compound; space group; theory; result
6H-perovskite Ba3BiIr2O9; -; DFT-r2SCAN; "elastic constant (C11) 175 GPa; elastic constant (C12) 84.4 GPa; elastic constant (C13) 97.4 GPa; elastic constant (C22) 173 GPa; elastic constant (C23) 92.4 GPa; elastic constant (C33) 223 GPa"
Na3RuO4; C2/m; DFT-r2SCAN; elastic constant (C46) -0.1 GPa
CuNpO4; P21/c; DFT-r2SCAN; elastic constant (C46) -28.3 GPa
C24H28N2; P-1, No. 2; r2SCAN+rVV10; "elastic constant (C11) 18.0 GPa; elastic constant (C12) 12.4 GPa; elastic constant (C13) 5.8 GPa; elastic constant (C22) 17.9 GPa; elastic constant (C23) 8.0 GPa; elastic constant (C33) 20.4 GPa"
ZrVIr; Imma; DFT-r2SCAN; "elastic constant (C11) 296 GPa; elastic constant (C12) 122 GPa; elastic constant (C13) 209 GPa; elastic constant (C22) 423 GPa; elastic constant (C23) 128 GPa; elastic constant (C33) 317 GPa"
Co2MnSn; Fm-3m, No. 225; DFT-r2SCAN; "elastic constant (C11) 252 GPa; elastic constant (C12) 134 GPa; elastic constant (C44) 124 GPa"
Y3Ni7Si2; R-3m; DFT-r2SCAN; "elastic constant (C11) 215 GPa; elastic constant (C12) 100 GPa; elastic constant (C13) 95.4 GPa; elastic constant (C33) 255 GPa; elastic constant (C44) 65.1 GPa; elastic constant (C14) 13.9 GPa"
ClCuSe2; P21/c, No. 14; r2SCAN+rVV10; elastic constant (C46) 1.8 GPa